Simulation summary

crystal  space group  functional  result
tetragonal URb2S4  I4/mmm, tetragonal  r2SCAN+SOC  SOC-induced valence-band spin splitting 0.00 meV; valence-band spin-splitting coefficient α 0.00 eV Å; energy separation of the spin-split conduction bands 0.00 meV; conduction-band spin-splitting constant α 0.00 eV Å
C<sub>6</sub>H<sub>8</sub>CdN<sub>10</sub>O<sub>2</sub>  Fdd2  r2SCAN+SOC  SOC-induced valence-band spin splitting 0.00 meV; energy separation of the spin-split conduction bands 0.00 meV
LaCoS<sub>3</sub>  Pnma  r2SCAN+SOC  SOC-induced valence-band spin splitting 0.00 meV; valence-band spin-splitting coefficient α 0.00 eV Å; energy separation of the spin-split conduction bands 0.00 meV; conduction-band spin-splitting constant α 0.00 eV Å
HgCdTe<sub>2</sub>  Pbcn  r2SCAN+SOC  SOC-induced valence-band spin splitting 0.00 meV; valence-band spin-splitting coefficient α 0.00 eV Å; energy separation of the spin-split conduction bands 0.00 meV; conduction-band spin-splitting constant α 0.00 eV Å
CdZn<sub>4</sub>S<sub>5</sub>  P3m1  r2SCAN+SOC  SOC-induced valence-band spin splitting 0.00 meV; energy separation of the spin-split conduction bands 0.00 meV
NOTT-400 (C<sub>16</sub>H<sub>8</sub>O<sub>10</sub>Sc<sub>2</sub>)  -  r2SCAN+SOC  SOC-induced valence-band spin splitting 0.00 meV; energy separation of the spin-split conduction bands 0.00 meV
Cs<sub>2</sub>AgClF<sub>8</sub>  Immm  r2SCAN+SOC  SOC-induced valence-band spin splitting 0.00 meV; valence-band spin-splitting coefficient α 0.00 eV Å; energy separation of the spin-split conduction bands 0.00 meV; conduction-band spin-splitting constant α 0.00 eV Å
C4H8Cl3GaO  P21/m  r2SCAN+SOC  SOC-induced valence-band spin splitting 0.00 meV; valence-band spin-splitting coefficient α 0.00 eV Å; energy separation of the spin-split conduction bands 0.00 meV; conduction-band spin-splitting constant α 0.00 eV Å